DFT results

| compound | space group | method | formation energy referenced to the Cm phases of AlGaS$_{2}$Se and AlGaS$_{2}$Te [meV/atom] |
|---|---|---|---|
| Al$_{3}$Ga$_{3}$S$_{6}$SeTe$_{2}$ | Cm, monoclinic | BEEF-vdW | 0.931 |